First-principles data

| Compound | Case | Functional | Remark | top of the proposed energy profile, with the gas-phase reactant as the zero of energy [eV] |
|---|---|---|---|---|
| reaction Co(tmeda)Cl2* → Co(tmeda)Cl* + Cl* on Si-terminated CoSi2(111) precovered with 6.1 I per nm² | 1.49 nm² cell, tmeda: tetramethylethylenediamine | optB88-vdW//rev-vdW-DF2 | the same calculation in rev-vdW-DF2 missed its lab check on clean surfaces' barriers; the layer rearranges into a higher form than its reference, and a lower one may exist; the search may have missed a lower arrangement of the layer; any barrier to entering the layer is left out; no saddle, and the path may rise further | 0.30 |
| the reaction Ru(PF3)5* → Ru(PF3)4* + PF3* on Ru(0001) precovered with 7.5 H per nm² | 1.59 nm² cell | RPBE//rev-vdW-DF2 | the barrier may be too high, as the path starts above the reactants' lowest state; no saddle was found on the path | 2.86 |
| reaction IrCp(CO)2* → Ir(CO)2* + (Cp)* on Ir(111) precovered with 5.6 NH per nm² | in-plane cell area 1.61 nm² | optB88-vdW//rev-vdW-DF2 | the same calculation in rev-vdW-DF2 missed its lab check on clean surfaces' barriers; the layer has a lower arrangement that the search missed; the barrier may be too high, as the path starts above the reactants' lowest state; counts from the reactant's rearranged layer; the top may be too high, as its layer is in a higher form than the reactant's; the search may have missed a lower arrangement of the layer; no saddle was found on the path | 0.11 |